Calculations on PbSi₆CGe₆ (Cm) (+1% biaxial strain in the (001) plane) with r2SCAN yield a distance from silicon to the furthest atom in its first coordination sphere of 2.445 Å and an ε_⊥ (normal to the (001) plane) of -0.374 %.